PBE gives Ir₂Ru (space group P3̄m1) a density of electronic states g(E) within roughly 0.2 eV on either side of the Fermi level of 0.919 states/eV per atom and a Fermi-surface average of v_F of 6.320 10⁵ m/s.
PBE+D3 predicts that BaLa2Cu2O6 (space group I4/mmm) has a density of electronic states g(E) within roughly 0.4 eV on either side of the Fermi level of 0.194 states/eV per atom.
HSE06@PBE gives Y₂Se₃ (space group Pnma) a theoretical minimum vertical band gap of 1.160 eV.
PET-MAD-S 1.6 (machine-learned potential) gives CdTe (space group P6422) a Hill shear modulus of 16.55 GPa, an isotropic Young's modulus in the Voigt–Reuss–Hill (VRH) scheme of 44.03 GPa, a ν_VRH of 0.330, an isotropic aggregate V_P of 3.205 km s⁻¹, a S-wave velocity of the polycrystalline material of 1.614 km s⁻¹ and a θ_D from elastic constants of 170.9 K. Experimentally, CdTe (F-43m) has a shear modulus of 14.2 GPa and a Poisson's ratio of 0.4. Experimentally, CdTe (cubic, F-43m) has a Debye temperature of 162 K (300 K). Experimentally, CdTe (zincblende, F-43m) has a Young's modulus of 37 GPa, a longitudinal speed of sound of 3.35 km/s and a transverse speed of sound of 1.7 km/s (300 K).